Cl2 Hg2 O2 Sr1 in P21/c, No. 14, at 600 K | r²SCAN | cubic force at classical thermal amplitudes (% of harmonic) 27 | four-phonon share of heat-carrying phonon scattering in per cent 16 | percentage of κ_lat carried by phonon coherences 37
yttrium molybdenum nitride YMoN3 in Cmcm, No. 63, at 300 K | r²SCAN | cubic force at classical thermal amplitudes (% of harmonic) 12 | four-phonon share of heat-carrying phonon scattering in per cent 3 | percentage of κ_lat carried by phonon coherences 2
tetradymite (Bi14Te13S8) in R-3, at 300 K | r2SCAN+rVV10 | cubic force at classical thermal amplitudes (% of harmonic) 19 | four-phonon share of heat-carrying phonon scattering in per cent 7 | percentage of κ_lat carried by phonon coherences 19
Ge1 Mn1 Se3 in R-3, No. 148, at 600 K | r2SCAN+rVV10 | cubic force at classical thermal amplitudes (% of harmonic) 28 | four-phonon share of heat-carrying phonon scattering in per cent 13 | percentage of κ_lat carried by phonon coherences 10
Dy1 I1 S1 in Pmmn, No. 59, at 600 K | r2SCAN+rVV10 | cubic force at classical thermal amplitudes (% of harmonic) 27 | four-phonon share of heat-carrying phonon scattering in per cent 32 | percentage of κ_lat carried by phonon coherences 8
mercury tin selenide Hg2SnSe4 in I-4, No. 82, at 300 K | r2SCAN+rVV10 | cubic force at classical thermal amplitudes (% of harmonic) 22 | four-phonon share of heat-carrying phonon scattering in per cent 21 | percentage of κ_lat carried by phonon coherences 7
In7AlAs8 in F-43m, at 300 K | r2SCAN+rVV10 | cubic force at classical thermal amplitudes (% of harmonic) 18 | four-phonon share of heat-carrying phonon scattering in per cent 18
NaSrFeF6 in P212121, at 300 K | r2SCAN+U | cubic force at classical thermal amplitudes (% of harmonic) 22 | four-phonon share of heat-carrying phonon scattering in per cent 25 | percentage of κ_lat carried by phonon coherences 60
kyawthuite (BiSbO4), at 300 K | r²SCAN | cubic force at classical thermal amplitudes (% of harmonic) 14 | four-phonon share of heat-carrying phonon scattering in per cent 6 | percentage of κ_lat carried by phonon coherences 6
O4 Y2 in C2/m, No. 12, at 300 K | r²SCAN | cubic force at classical thermal amplitudes (% of harmonic) 18 | four-phonon share of heat-carrying phonon scattering in per cent 4 | percentage of κ_lat carried by phonon coherences 1
calcium copper aluminum oxide Ca2CuAlO5 in Ima2, No. 46, at 600 K | r²SCAN | cubic force at classical thermal amplitudes (% of harmonic) 24 | four-phonon share of heat-carrying phonon scattering in per cent 14 | percentage of κ_lat carried by phonon coherences 33
calcium aluminum arsenide Ca3Al2As4 in C2/c, No. 15, at 300 K | r²SCAN | cubic force at classical thermal amplitudes (% of harmonic) 18 | four-phonon share of heat-carrying phonon scattering in per cent 20 | percentage of κ_lat carried by phonon coherences 12
zinc manganese oxide Zn2Mn3O8 in P63mc, No. 186, at 300 K | r2SCAN+U | cubic force at classical thermal amplitudes (% of harmonic) 14 | four-phonon share of heat-carrying phonon scattering in per cent 4 | percentage of κ_lat carried by phonon coherences 3
TlSbP2S6 in P21, at 300 K | r2SCAN+rVV10 | cubic force at classical thermal amplitudes (% of harmonic) 16 | four-phonon share of heat-carrying phonon scattering in per cent 14 | percentage of κ_lat carried by phonon coherences 21
strontium gallium nitride Sr3Ga3N5 in P-1, No. 2, at 300 K | r²SCAN | cubic force at classical thermal amplitudes (% of harmonic) 17 | four-phonon share of heat-carrying phonon scattering in per cent 8 | percentage of κ_lat carried by phonon coherences 9
indium selenide InSe3 in P1, No. 1, at 600 K | r2SCAN+rVV10 | cubic force at classical thermal amplitudes (% of harmonic) 28 | four-phonon share of heat-carrying phonon scattering in per cent 16 | percentage of κ_lat carried by phonon coherences 14